First-principles data

CoVB2 (I-4m2, #119); SevenNet-l3i5 (machine-learned potential); bulk modulus B 255 GPa
Ga5InAs3Sb3 (Cm, #8); GGA-PBEsol; bulk modulus B 56 GPa